Computed values

the reaction TaBr5* → TaBr4* + Br* on Si-terminated TaSi2(10-12) precovered with 7.9 Cl per nm² (1.53 nm² cell) was studied in rev-vdW-DF2 (remark: the surface itself rearranges; counts from the reactant's rearranged layer; the top may be too high, as its layer is in a higher form than the reactant's; may include a further rebuilding of the surface), where its Ta-Br distance in the transition state (breaking bond) equals 3.55 Å, its magnitude of the transition state's imaginary frequency (rigid slab) equals 15 cm-1, its net Bader charge on the adsorbate in the transition state equals -0.20 e and its zero-point correction to the forward barrier equals -0.01 eV.